| compound | symmetry | system | method | surface energy [J/m2] |
|---|---|---|---|---|
| Lu2CdO4 | Fd-3m | (111) surface | r²SCAN | 1.47 |
| K2Si4O9 | C2/m, #12 | (001) surface plane | r²SCAN | 0.32 |